Simulation summary

formula	space group	method	mean atomic volume [Å³ per atom]
Sc4AgAl	C2/m	r2SCAN	22